Simulation summary

r2SCAN meta-GGA run on aluminium tantalate (AlTaO4) [I4_1/a, #88] finished: enthalpy of formation = -3.15 eV/atom
r2SCAN meta-GGA run on corundum-type cobaltic oxide finished: mass density = 6.54 g/cm³, decomposition energy (negative if stable) = -39 meV atom⁻¹, E_coh per atom = 4.92 eV/atom; vs observed: Co2O3 (hexagonal): density 5.18 g/cm³
r2SCAN+U run on V2NbO6 [C2/m, #12] finished: maximum local magnetic moment = 1.46 Bohr magnetons, magnetic energy difference ΔE = E_other − EFM (lowest-energy other order) = -5 meV per magnetic atom
r2SCAN+rVV10 run on Ga2Ge3Bi5 [P1, #1] finished: mass density = 8.04 g/cm³, decomposition energy (negative if stable) = 57 meV atom⁻¹, E_coh per atom = 3.04 eV/atom
r2SCAN+U run on Tc3TiMn4O12 [R3c, #161] finished: bulk modulus B = 202 GPa
r2SCAN+rVV10 run on ZnSr2GeS5 [Pbca, #61] finished: atomic volume = 23.2 Å3/atom
r2SCAN meta-GGA run on TaIr3O8 [Immm, #71] (remark: the magnetic order is undecided) finished: magnetic moment per atom = 0.02 μB/atom
r2SCAN+rVV10 run on In2PdSe4 [R-3m, #166] finished: atomic volume = 26.1 Å3/atom